Computed values

LaScO3(100)/Ir(111) interface by r2SCAN+rVV10 with HSE06 band edges → Ec − EF at the interface 3.16 eV
Fm-3m Cs2ZrCl6(111) on P-3m1 SrMg2As2(0001) by r2SCAN+rVV10 with HSE06 band edges → valence band offset of Cs2ZrCl6 with respect to SrMg2As2 -4.41 eV, conduction band offset of Cs2ZrCl6 with respect to SrMg2As2 -1.34 eV
HfMo2(100) contact on BeS(100) by r2SCAN+rVV10 with HSE06 band edges (remark: this method failed a lab check: a barrier's change between two metals on one substrate) → Ec − EF at the interface 1.30 eV, EF − Ev at the interface 2.78 eV
P42/n Nb3Si(100) on Fm-3m BaTe(100) by r2SCAN+rVV10 → shortest interatomic distance across the interface 2.93 Å, interface dipole barrier 1.11 eV
PtGe2(010) deposited on Pb2ZrTiO6(110) [perovskite (100)] by r2SCAN+rVV10 (remark: this method failed a lab check: work of separation) → ideal work of separation 1.21 J/m2
Li(110) deposited on Pt6Si5(001) by r2SCAN+rVV10 → ideal work of separation 2.51 J/m2, shortest interatomic distance across the interface 2.51 Å, contact potential difference Φ(Li) − Φ(Pt6Si5) -2.03 eV
Co2MnGe(110) contact on Na2Se(110), lattice match 2 by r2SCAN+rVV10 with HSE06 band edges (remark: this method failed a lab check: a barrier's change between two metals on one substrate) → Ec − EF at the interface 0.274 eV, EF − Ev at the interface 2.67 eV
Ti3InN(100) deposited on Cu(100) by r2SCAN+rVV10 → ideal work of separation 3.41 J/m2, shortest interatomic distance across the interface 2.11 Å, contact potential difference Φ(Ti3InN) − Φ(Cu) -0.987 eV
SrTiO3(100) with a Sm2O2Te(102) overlayer by r2SCAN+rVV10 with HSE06 band edges (remark: 4f levels left out) → valence band offset of Sm2O2Te with respect to SrTiO3 2.49 eV, conduction band offset of Sm2O2Te with respect to SrTiO3 1.18 eV
VRh3(100) deposited on Bi2Ru2O7(100) by r2SCAN+rVV10 → ideal work of separation 2.56 J/m2, shortest interatomic distance across the interface 1.71 Å
Ti3Sn/Al2O3 stack by r2SCAN (remark: a learned potential made the glass) → work function of the separated electrode 3.64 eV, unrelaxed interfacial separation energy per unit area 1.72 J/m2
vertical BiClTe/antimonene heterostructure of monolayers by r2SCAN+rVV10 with HSE06 band edges → conduction band offset of BiClTe with respect to antimonene -0.998 eV
vertical AlOCl/MoO3 heterostructure of monolayers by HSE06 with r2SCAN's spin-orbit shift → calculated band gap of MoO3 3.04 eV, calculated band gap of AlOCl 7.51 eV
film of Y0.6Al0.4O1.29N0.14 on 4H-SiC by dielectric-dependent PBE0 (remark: a learned potential made the glass) → calculated band gap of the dielectric 5.04 eV
Cu(111) contact on SrN6(113) by r2SCAN+rVV10 with HSE06 band edges (remark: this method failed a lab check: a barrier's change between two metals on one substrate) → Ec − EF at the interface 2.02 eV, EF − Ev at the interface 2.89 eV
Cu(110) contact on SrNb2O6(010) by r2SCAN+rVV10 with HSE06 band edges (remark: this method failed a lab check: a barrier's change between two metals on one substrate) → Ec − EF at the interface 0.332 eV, EF − Ev at the interface 4.18 eV
P3221 SiO2(10-10) on P3121 AlPO4(10-10) by r2SCAN+rVV10 → ideal work of separation 2.72 J/m2, shortest interatomic distance across the interface 1.68 Å, interface dipole barrier -1.73 eV
F-43m AlSb(100) on Cmce P(010) by r2SCAN+rVV10 with HSE06 band edges → valence band offset of AlSb with respect to P -0.00345 eV, conduction band offset of AlSb with respect to P 1.16 eV
junction between Al0.5Ga0.5N and AlN on AlN(10−10) by HSE06 + spin-orbit coupling → conduction band offset of AlN with respect to Al0.5Ga0.5N 0.709 eV, calculated band gap of Al0.5Ga0.5N 4.47 eV, calculated band gap of AlN 5.64 eV
vertical GaS/ZrNI heterostructure of monolayers by r2SCAN+rVV10 with HSE06 band edges (remark: this method failed a lab check: barrier for holes) → valence band offset of ZrNI with respect to GaS 1.45 eV
Al(111) deposited on MgPSe3(0001), lattice match 2 by r2SCAN+rVV10 (remark: this method failed a lab check: work of separation) → ideal work of separation 0.423 J/m2
TaB2(10-11) deposited on RuGa2(111), lattice match 2 by r2SCAN+rVV10 → shortest interatomic distance across the interface 2.02 Å, interface dipole barrier -0.0693 eV
TbZn(110) deposited on Pd20Te7(11-20) by r2SCAN+rVV10 → ideal work of separation 3.16 J/m2, shortest interatomic distance across the interface 2.44 Å, contact potential difference Φ(TbZn) − Φ(Pd20Te7) -1.14 eV
TiO2(100) (P42/mnm) deposited on Si3Ge(210) [diamond structure (310)] by r2SCAN+rVV10 → ideal work of separation 1.32 J/m2, shortest interatomic distance across the interface 1.68 Å, interface dipole barrier 0.502 eV
Pnma Sr3SiO(100) on F-43m GaAs(110) by r2SCAN+rVV10 → ideal work of separation 0.852 J/m2, shortest interatomic distance across the interface 2.43 Å, interface dipole barrier -2.15 eV
AlB2-type YSi2(10-10) deposited on MoN(10-10), lattice match 2 by r2SCAN+rVV10 → ideal work of separation 2.81 J/m2, shortest interatomic distance across the interface 1.74 Å
film of Hf0.8Al0.2O1.16N0.5 on GaN by r2SCAN (remark: a learned potential made the glass) → insulator mass density ρ 8.58 g cm⁻³, relative permittivity of the insulating film at optical frequencies 4.80
Cu2ZnSnS4(100) with a SrMnO3(100) overlayer by r2SCAN+rVV10 with HSE06 band edges → valence band offset of SrMnO3 with respect to Cu2ZnSnS4 -0.585 eV, conduction band offset of SrMnO3 with respect to Cu2ZnSnS4 0.0359 eV
P42/mbc PdSe(001) on P4/nmm SrHBr(001) by r2SCAN+rVV10 with HSE06 band edges → valence band offset of PdSe with respect to SrHBr 1.57 eV, conduction band offset of PdSe with respect to SrHBr -2.30 eV
I41/amd TiO2(112) on Pm-3m ScF3(110) by r2SCAN+rVV10 → ideal work of separation 1.26 J/m2, shortest interatomic distance across the interface 1.96 Å, interface dipole barrier -1.76 eV
Li2CN2(101) with a Si2N2O(110) overlayer by r2SCAN+rVV10 with HSE06 band edges → valence band offset of Si2N2O with respect to Li2CN2 -1.11 eV, conduction band offset of Si2N2O with respect to Li2CN2 0.623 eV
InP(100) with a BaMg2P2(10-11) overlayer, lattice match 4 by r2SCAN+rVV10 with HSE06 band edges → valence band offset of BaMg2P2 with respect to InP 0.143 eV, conduction band offset of BaMg2P2 with respect to InP 0.518 eV